DFT results

Compound; System; Functional; Remark; Result
O_i near the SiO2/4H-SiC interface, polar (0001) and (000-1) faces; 0.6 Å into the amorphous SiO2 from interface 2, the C face, (000-1), of 4H-SiC against SiO2, bonded to 2 Si at charge 0, bonded to 2 Si at charge -2; TASK; "one site in one model; shallow levels aren't counted; includes a wider rearrangement of the stack; its rebonding leaves an atom further out short of a bond; the defect moves or rebonds away from this site"; "stable charge with the Fermi level at the VBM of 4H-SiC 0.00 e; stable charge with the Fermi level at the CBM of 4H-SiC -2 e"
the aqueous cleavage of the Ti-O bond of Ti(OSiH3)2(OH)-OSiH3 (a cluster model of a silicate of Ti) by HF; 3 further explicit waters, etchant at 1 mol/L, a path on which the metal first binds the new group; ωB97M-V/C-PCM//B3LYP-D4; "this method missed its lab check; the change with temperature is unreliable; the metal has fewer neighbors than in many solids, so may react far more easily than its film; the metal may hold too few waters; ωB97M-V's barriers on metals are below measured ones; forms with a further bridge, which can be much lower, were left out"; log10 of the Eyring rate per bond in s⁻¹ (80 °C, 1 mol/L of etchant) 4.8